DFT results

Crystal; Symmetry; Case; Method; Electronic density of states near the Fermi level (within about 0.4 eV) [states/eV per atom]
trigonal Nb2SSe2Te; P3m1; P3m1 order with 27% unlike pairs; DFT (LDA); 0.763
trigonal TaSiC2; P3m1; -; DFT-r2SCAN; 0.189
monoclinic Ti5HfC3N3; Cm; -; DFT-r2SCAN; 0.298
orthorhombic PdCo2RuSi8; Pmmm; at 8 GPa; DFT-PBEsol; 0.294